Simulation summary

According to r²SCAN, AuYGe in P6$_3$mc has a crystal density of 9.48 g cm⁻³, an E$_{hull}$ (compound itself excluded from the hull) of -98 meV per atom, a cohesion energy of 4.73 eV per atom and a Fermi-level density of states of 0.13 per eV per atom.

According to r2SCAN+U+rVV10, orthorhombic perovskite cupric selenite has a crystal density of 5.54 g cm⁻³ and an E$_{hull}$ (compound itself excluded from the hull) of -13 meV per atom.

At the r²SCAN level, NbAg$_2$O$_3$ in C2/m shows a crystal density of 6.54 g cm⁻³, an E$_{hull}$ (compound itself excluded from the hull) of 66 meV per atom, a cohesion energy of 5.13 eV per atom and a Fermi-level density of states of 0.06 per eV per atom.

According to r2SCAN+rVV10, Co$_2$MoTiGe$_2$ in P-42c has a crystal density of 7.83 g cm⁻³, an E$_{hull}$ (compound itself excluded from the hull) of -29 meV per atom and a cohesion energy of 5.28 eV per atom.

At the r2SCAN+U level, InCoO$_3$ in P31c (no spin) shows a crystal density of 6.97 g cm⁻³.

At the r2SCAN+rVV10 level, rh-diindium trioxide shows a crystal density of 7.30 g cm⁻³ and a cohesion energy of 4.66 eV per atom. Measurements on In2O3 (R-3c) find a density of 7.31 g/cm³ (rhombohedral, calculated from the unit cell). Measurements on In2O3 (cubic, Ia-3) find a cohesive energy of 4.4626 eV per atom (0 K).

According to r²SCAN, Ni2Cu3 in R-3m has a crystal density of 9.27 g cm⁻³, an E$_{hull}$ (compound itself excluded from the hull) of 25 meV per atom, a cohesion energy of 4.17 eV per atom and a Fermi-level density of states of 0.85 per eV per atom.

At the r²SCAN level, PtY$_3$Gd$_3$Sr$_4$Ba$_3$Te$_{12}$ in R3 shows a crystal density of 5.77 g cm⁻³, an E$_{hull}$ (compound itself excluded from the hull) of 56 meV per atom and a cohesion energy of 4.50 eV per atom.

According to r2SCAN+rVV10, GeSe$_3$ in Cc has a crystal density of 4.20 g cm⁻³ and a cohesion energy of 3.22 eV per atom. Measurements on GeSe3 (amorphous) find a density of 4.355 g/cm³ (293 K).

At the r²SCAN level, Ba2Cu2Se3 in C2 shows a crystal density of 4.93 g cm⁻³, an E$_{hull}$ (compound itself excluded from the hull) of 47 meV per atom and a cohesion energy of 4.16 eV per atom.

According to r2SCAN+rVV10, YPSe$_3$ in Pc has a crystal density of 4.73 g cm⁻³, an E$_{hull}$ (compound itself excluded from the hull) of 47 meV per atom and a cohesion energy of 4.31 eV per atom.

At the r2SCAN+rVV10 level, NbGaCoS$_4$ in Pnnm shows a crystal density of 4.33 g cm⁻³, an E$_{hull}$ (compound itself excluded from the hull) of 46 meV per atom and a cohesion energy of 4.78 eV per atom.